Computed values

When the ZrCuSiAs(100) surface (P4/nmm, #129) (7.3 Å thin film) is calculated with DFT (LDA), the density of states within about 0.2 eV of the Fermi energy is 0.513 states/eV per atom. We ran DFT (PBE) on the InAlPAs(112̄0) surface (P3m1, #156) (10.3 Å thin film) and found that its ionization energy is 5.22 eV. We ran DFT (PBE) on ScAlSb2 (R3m) (remark: without LO-TO splitting) and found that its highest optical phonon frequency at Γ is 285 cm⁻¹. When the Ni₂In₃(0001) surface (P3̄m1, #164) (10.6 Å thin film) is calculated with DFT (PBEsol), the mean nearest-neighbour distance is 2.616 angstrom, the film thickness t from the outermost nuclear positions is 8.938 angstrom and the smallest interatomic separation is 2.595 angstrom. We ran DFT (LDA) on the antifluorite Mg₂Ge(111) surface (11.1 Å thin film) (remark: doubtful: it includes the strain energy of another functional's geometry) and found that its surface energy is 0.68 J m⁻². We ran HSE03 on niningerite (MgS) and found that its calculated largest spacing between adjacent energy levels near the Fermi level is 3.541 eV and its calculated E_LUMO − E_HOMO is 3.541 eV. When KNaBaSnO₄ (P1̄, #2) is calculated with DFT (PBEsol), the ΔE_mix vs. C2/m K₂BaSnO₄ and C2/m Na₂BaSnO₄ is 14.27 meV atom⁻¹. When SrAuSi₃ (I4mm, #107) is calculated with DFT (r2SCAN), the density of states within about 0.4 eV of the Fermi energy is 0.262 states/eV per atom. When the (001) surface of pyrite-type CdSe2 (Pa-3) (13.5 Å film) is calculated with DFT (PBEsol), the electron affinity (EA) is 4.45 eV. When the LuNaSSe(110) surface (I4₁md, #109) (11.9 Å thin film) is calculated with DFT (PBEsol), the electron affinity (EA) is 2.86 eV. We ran DFT (LDA) on the NbMn(010) surface (Cmmm, #65) (8.9 Å thin film) (remark: doubtful: it includes the strain energy of another functional's geometry) and found that its surface energy is 2.52 J m⁻². We ran DFT (PBEsol) on MgTaVO₆ (Amm2, #38) and found that its average high-frequency dielectric constant is 3.338 and its zero-frequency electronic refractive index (directional average) is 1.827.